Computed values

GGA-PBE gives SnC (R3m) ((0001) plane strained biaxially by -0.75%) a strain normal to the (0001) plane of 0.260 %. r²SCAN predicts that NbMoN2 (P3m1) has a density of states within about 0.2 eV of the Fermi level of 0.317 states/eV per atom.